| Formula | Case | Functional | Remark | Result |
|---|---|---|---|---|
| otherwise uncovered silicon (001) surface with 2×1 periodicity | reaction GeH2* → GeH* + H* (decomposition of an adsorbed fragment; the group's H moves to a surface Si atom that is two bonds from its site) bridging the two atoms of one dimer (Si and Si), 2.36 nm² cell | RPBE//r2SCAN+rVV10 | not checked against measurements; the path was followed in a higher electronic state | E<sub>rxn</sub> -0.28 eV |
| low-density non-crystalline InGaZnO<sub>4</sub> (mass density 5.53 g/cm³) | O atom (bonded to 3 In and 1 Zn at 2.07 to 2.32 Å), defect-free, quenched sample 1 | r2SCAN with semicore states | such values missed their lab check; a learned potential made the glass | C_Q(¹⁷O) 2.92 MHz |
| molecule of N<sub>2</sub> occupying an interstice in an amorphous oxide of In and Zn in the atomic ratio 1:5 | at a site beside a void where it rests at charge 0 as an N2 molecule, with N bonded to Zn at 2.46 Å, and N bonded to Zn at 2.18 Å, Fermi level at the conduction band minimum, against N2 gas | HSE06 | a learned potential made the glass; not checked against measurements; without dispersion; one site in one model; includes a lasting rearrangement of the glass | E<sub>f</sub> (q = 0) 1.94 eV |
| hydroxylated α-cristobalite SiO<sub>2</sub>(101) (single silanols, 4.9 OH/nm²) | band of the torsion of NH2 bonded to Hf (mixed with the motion of the slab's own bonds; one mode per cell) at the reacting site after the step O-HfCl3* + NH3 → O-HfCl2(NH2)* + HCl (earlier: HfCl4 binds at O-H and loses Cl as HCl), 1.6 nm² cell | r2SCAN+rVV10 | not checked against measurements; the product may have lower forms; less sure, as it couples to atoms that were held | absolute IR intensity A per cell (E-field perpendicular to the surface) 0.9 km/mol |